formula	space group	system	method	remark	result
diamond cubic elemental silicon	Fd3̄m	Rh on a lattice site (Rh_Si), charge 0, spin 1/2, about C3v symmetry, nucleus: Si with 4 Si at 2.35 to 2.36 Å, 7.79 Å from the atom with the most spin, mean of 3 alike	r2SCAN on HSE06 geometries	sensitive to the k-mesh	net spin on the atom (in its Voronoi cell) 0.016 electrons
Mo(PF₃)₃ on Mo/N-terminated β-Mo₂N(001)	-	-	r2SCAN+rVV10//rev-vdW-DF2	the same calculation in rev-vdW-DF2 missed its lab check	formation energy (against Mo(s), HF(g), PH3(g) and H2(g)) -8.15 eV
reaction MoO* → Mo* + O* on Mo/Si-terminated tetragonal MoSi2(110)	-	-	harmonic transition-state theory on r2SCAN+rVV10//rev-vdW-DF2	the same calculation in rev-vdW-DF2 missed its lab check on barriers; only an estimate, as no saddle converged	log10 of the forward rate constant in s⁻¹ (200 °C) 4.1; log10 of the forward rate constant in s⁻¹ (300 °C) 5.6; log10 of the forward rate constant in s⁻¹ (400 °C) 6.6; log10 of the backward rate constant in s⁻¹ (300 °C, per site at unit coverages) 7.4
periclase (magnesium monoxide)	-	vacant Mg site (Va_Mg), charge -1, spin 1/2, about C4v symmetry, nucleus: O with 5 Mg at 1.99 to 2.06 Å, 3.06 Å from the atom with the most spin, mean of 4 alike	DFT-HSE06	HSE06, which gave the structure, may spread the hole too far	net p spin on the atom (in its PAW sphere) 0.026 electrons
a-InGaZnO (In:Ga:Zn = 4:2:3)	-	In atom (neighbours O at 2.06, 2.06, 2.07 and 2.07 Å; nearest metal Ga at 3.18 Å; 4.78 Å from the defect) at an O vacancy (charge +1; the missing O was bonded to 1 In, 1 Ga and 1 Zn; nearest metals Ga at 1.9 Å, Zn at 2.3 Å, In at 2.6 Å, Zn at 3.0 Å and In at 3.5 Å)	HSE06 on r2SCAN geometries	a learned potential made the glass; it may ionize in a larger cell; this form is never the stable one in HSE06	net s spin on the atom (in its PAW sphere) 0.005 electrons; net p spin on the atom (in its PAW sphere) 0.001 electrons; net d spin on the atom (in its PAW sphere) 0.000 electrons
beta-gallium sesquioxide	C2/m	Bi at the Ga position (Bi_Ga), charge +2, on the Ga site with 6 O at 1.94 to 2.07 Å, atom: O with 3 Ga at 1.92 to 2.16 Å and 1 Bi at 2.14 Å, 2.1 Å from the defect	r2SCAN ΔSCF	such values missed their lab check	core-level O 1s binding-energy shift (relative to the same site in the perfect crystal) 1.15 eV; core-level O 1s binding-energy shift (relative to the mean over O's sites in the perfect crystal) 1.25 eV; initial-state part of the O 1s shift (relative to the same site in the perfect crystal) 1.52 eV; final-state (screening) part of the O 1s shift (relative to the same site in the perfect crystal) -0.37 eV
amorphous SiO2 with 4.1 OH per nm²	-	reaction [C2H3O2]* + Hf(OiPr)4 → OiPr* + [C2H3O2]Hf(OiPr)3 (Hf(OiPr)4 = tetraisopropoxohafnium) at a full inhibitor layer of acetic acid (bound by AcOH + OH* → C2H3O2* + H2O; 3.4 per nm²), less one molecule per cell,, 1.45 nm² cell, gas at 10 Pa	transition-state theory on r2SCAN+rVV10	not checked against measurements; an unconfirmed saddle; one patch of a glass that a learned potential made; the slab has a lower form; with estimated vibrations	log10 of the prefactor of the reaction from the adsorbed state in s⁻¹ (250 °C) 12.5; log10 of the rate constant of the reaction from the adsorbed state in s⁻¹ (250 °C) 3.5
a-InGaZnO (In:Ga:Zn = 2:1:1)	-	O atom (bonded to 1 In, 1 Ga and 1 Zn at 1.86 to 2.18 Å), non-defective cell, melt-quench realization 1	r2SCAN with semicore states	such values missed their lab check; a learned potential made the glass	quadrupole coupling C_Q of ¹⁷O 4.65 MHz
peracetic acid-mediated oxidation of the Si–H bond of Si(SiH₃)(SnH₃)(OH)-H (a molecular model of SiGeSn) in water	-	extra explicit H2O: 3, etchant: 1 mol/L, reaction type: multistep oxidation	B3LYP-D4/C-PCM	this method missed its lab check	Gibbs energy rise at 25 °C (between the two points that set ωB97M-V's barrier) 89.5 kJ/mol
B₂H₆ on TiN(111) terminated by a complete O layer in the following N positions, with H on one third of the O	-	adsorbed as the whole molecule, 1.08 per square nanometre	r2SCAN+rVV10	an idealized termination	deformation energy of the surface 0.00 eV; deformation energy of the adsorbate 0.00 eV; interaction energy of the deformed adsorbate and surface -0.39 eV; nonlocal dispersion term of the adsorption energy -0.21 eV
clean (110) surface of tungsten	-	tetrakis(tert-butoxo)hafnium adsorbed on a full inhibitor layer of butanal (bound by butanal → C4H7O* + ½ H2; 4.0 per nm²), less one molecule per cell,, lateral cell area: 1.48 nm²	transition-state theory on r2SCAN+rVV10	not checked against measurements; with estimated vibrations	Arrhenius activation energy of molecular desorption (250 °C) 1.03 eV; log10 of the prefactor of molecular desorption in s⁻¹ (250 °C) 20.8; log10 of the rate constant of molecular desorption in s⁻¹ (150 °C) 8.5; log10 of the rate constant of molecular desorption in s⁻¹ (250 °C) 10.9; log10 of the rate constant of molecular desorption in s⁻¹ (350 °C) 12.5
NH₂- and NH-covered beta-phase Si₃N₄(0001) (6.0 and 6.0 per nm², respectively)	-	Si atom (in C4H11NSi; bonded to 2 H and N, and to N of the surface) of the adsorbed product of the step N-SiH2(NEt2)* + H → N-SiH2(NEtCHMe)* + H2 (earlier: SiH2(NEt2)2 binds at N-H and loses NEt2 as HNEt2), at a coverage of 0.67/nm²	PBEsol ΔSCF on r2SCAN+rVV10 geometries	its lab check passed, but had no case like this; the product may have lower forms	core-level Si 2p3/2 binding energy (from the vacuum level of the adsorbate-free surface, calibrated to one measured line) 105.06 eV; core-level Si 2p3/2 binding-energy shift (relative to the substrate's own line) 0.51 eV